revTPSS run on orthorhombic AuAgGa4 (space group Pmn21) (remark: doubtful: it includes the strain energy of another functional's geometry) finished: formation energy per atom = -0.07 eV atom⁻¹
DFT-r2SCAN run on rhombohedral Ta3Ti2V2C7 (space group R-3m) (remark: doubtful: it includes the strain energy of another functional's geometry) finished: formation energy per atom = -0.78 eV atom⁻¹
rSCAN run on monoclinic Sn5SeTe4 (space group C2/m) (remark: doubtful: it includes the strain energy of another functional's geometry) finished: formation energy per atom = -0.28 eV atom⁻¹
SevenNet-0 (machine-learned potential) run on trigonal Mn3S2Te (space group P3m1) (remark: not the ground state) finished: formation energy per atom = -0.36 eV atom⁻¹